Computed values

crystal & symmetry & theory & hole effective mass (harmonic mean over directions) [mₑ] \\
\hline
Na2PtI6 & R-3 & LDA & 0.583 \\